Calculated properties

[HSE06] ordered Ga0.125Al0.875N (Cm), Cr dopant on a Ga site, chemically ordered alloy: distance from the Cr atom to its nearest neighbour, N (charge -1) = 2.02 Å, displacement of the Cr atom from the lattice site (charge -1) = 0.02 Å, distance from the Cr atom to its nearest neighbour, N (charge -2) = 2.11 Å, displacement of the Cr atom from the lattice site (charge -2) = 0.11 Å
[optB88-vdW//rev-vdW-DF2] CN overlayer on the Al-terminated (110) face of γ-TiAl, slab area 1.37 × 10⁻¹⁴ cm² per cell (remark: not checked against measurements; the surface itself rearranges; at best metastable in rev-vdW-DF2; lies above a mixture of thinner and denser layers in rev-vdW-DF2; may be far too high, as forms that rebuild the surface were set aside): mean formation energy per adsorbate (10.2 per nm², against CH4(g), NH3(g) and H2(g)) = 1.31 eV, mean formation energy per adsorbate (13.9 per nm², against CH4(g), NH3(g) and H2(g)) = 1.46 eV
[HSE06 on r²SCAN geometries] amorphous In-Ga-Zn oxide (In:Ga:Zn = 5:1:3), In atom (neighbours O at 2.01, 2.06, 2.23 and 2.25 Å; nearest metal Zn at 3.15 Å; 2.1 Å from the defect) at an O vacancy (charge +1; the missing O was bonded to 3 In and 1 Zn; nearest metals In at 1.9 Å, In at 2.1 Å, In at 2.7 Å, Zn at 2.7 Å and In at 3.6 Å) (remark: a learned potential made the glass; it may ionize in a larger cell; this form is never the stable one in HSE06): net s spin on the atom (in its PAW sphere) = 0.019 electrons, net p spin on the atom (in its PAW sphere) = 0.026 electrons, net d spin on the atom (in its PAW sphere) = 0.012 electrons
[r²SCAN+rVV10//rev-vdW-DF2] Rh(CH2CHCH2)2 on CO/Rh(111) at a precoverage of 5.7 CO/nm², slab area 1.57 × 10⁻¹⁴ cm² per cell (remark: the same calculation in rev-vdW-DF2 missed its lab check on clean surfaces; the slab's lower magnetic state isn't used): formation energy (against Rh(s), CH4(g) and H2(g)) = 5.05 eV
[r²SCAN-D4//ωB97X-D3(BJ)] gas-phase ion-pair formation e⁻ + Si(O)Me2 → Si(O)Me⁻ + CH3⁺ + e⁻ (remark: not checked against measurements): thermochemical threshold energy at 0 K = 11.81 eV
[PBEsol] tetragonal (P42/nmc) Hf0.5Zr0.5O2 with Si on 6.25% of the cation sites, clamped to the polar phase's (111) plane at -3% biaxial strain, in its own lowest orientation, one quasi-random Hf15Zr15Si2O64 cell (remark: the same calculation in r2SCAN+rVV10 missed its lab check; the monoclinic phase is strongly distorted; the tetragonal cell is distorted, and is tetragonal only on average): energy relative to the monoclinic film = -35.7 meV per formula unit
[r²SCAN+rVV10] wurtzite Al0.75Sc0.25N co-doped with Hf on 8.33% of cation sites and C on 8.33% of anion sites, fully relaxed, one Al32Sc12Hf4C4N44 SQS, uniform switching through the layered hexagonal (P6_3/mmc) structure (remark: not checked against measurements): switching barrier = 97.7 meV per formula unit, energy of the reversed state relative to the start, with the dopants left in place = 19.8 meV per formula unit, spontaneous polarization (half the charge switched along c) = 102.7 μC/cm²
[r²SCAN+rVV10] the coincidence interface of Mo(110) with Al-terminated α-Al2O3(0001), matched at 11:4 surface cells, rotated by 7.1°, Al2O3 strained by 2.4% and -3.9% (remark: not checked against measurements; an idealized interface; the partner is strained, as a thick film wouldn't be; its electronic or magnetic state is unsure): work of cleaving inside the Mo, leaving its interfacial layer attached = 6.51 J/m²
[harmonic transition-state theory on rev-vdW-DF2] the reaction Mo((CH3)3CN)(N(CH3)2)2* → Mo(N(CH3)2)2* + (CH3)3CN* on Mo/N-terminated β-Mo2N(001) (remark: this method missed its lab check on barriers; the program warned about an electronic state; the barrier may be too low, as DFT didn't follow the whole path): log10 of the forward rate constant in s⁻¹ (200 °C) = 1.7, log10 of the forward rate constant in s⁻¹ (300 °C) = 3.7, log10 of the forward rate constant in s⁻¹ (400 °C) = 5.1, log10 of the backward rate constant in s⁻¹ (300 °C, per site at unit coverages) = 2.4
[HSE06 on r²SCAN geometries] amorphous In-Ga-Zn-O (In:Ga:Zn = 4:1:1), O atom (bonded to 3 In and 1 Zn at 2.06 to 2.34 Å), non-defective cell, melt-quench realization 3 (remark: such values missed their lab check; a learned potential made the glass; the sign means little, as η is near 1): quadrupole coupling C_Q of ¹⁷O = -2.15 MHz
[PBEsol on HSE06 geometries] alpha-Al2O3 (R-3c), As on Al's site, charge -3, spin 1/2, about C1 symmetry (remark: this charge is never the stable one): net spin on all the Al atoms = 0.09 electrons, net spin on all the As atoms = 0.49 electrons, net spin on all the O atoms = 0.42 electrons
[LAK on r²SCAN geometries] amorphous In-Zn oxide (In:Zn = 1:1), O atom (bonded to 3 In and 1 Zn; 3.45 Å from the defect) at an O vacancy holding one H (charge +1; as H on metal; the missing O was bonded to 2 In and 1 Zn; nearest metals In at 2.0 Å, Zn at 2.1 Å, In at 2.2 Å, In at 3.1 Å and Zn at 3.7 Å) (remark: such values missed their lab check; a learned potential made the glass): quadrupole coupling C_Q of ¹⁷O = -2.44 MHz
[r²SCAN] Ni4Ca4Ge3 (Cmcm), r2SCAN-relaxed structure, a < b < c: product ρλ of resistivity and mean free path (constant mean free path, along a) = 11.1 ×10⁻¹⁶ Ω m², product ρλ of resistivity and mean free path (constant mean free path, along b) = 183 ×10⁻¹⁶ Ω m², product ρλ of resistivity and mean free path (constant mean free path, along c) = 22.8 ×10⁻¹⁶ Ω m², product ρλ of resistivity and mean free path (constant mean free path, from the conductivity's mean over directions) = 21.5 ×10⁻¹⁶ Ω m²
[PBEsol + defect scattering theory] Al2Au (Fm-3m), off-center substitutional O at the Au site (remark: not checked against measurements; spin-orbit coupling would change it): residual resistivity in the dilute limit = 14.8 μΩ cm per at.%
[ωB97M-V//ωB97X-D3(BJ)] vapor-phase elimination of atomic I from SrI2 to give SrI (remark: not checked against measurements): bond dissociation energy at 0 K = 3.69 eV
[RPBE//r²SCAN+rVV10] LaF3 (0001), reaction La(N2H4)* + 3 F* → La vacancy + LaF3(N2H4)(g) at a top La atom (originally bonded to 9 F), periodic surface cell, 1.33 nm² in area (remark: not checked against measurements): desorption energy of the etch product = 2.76 eV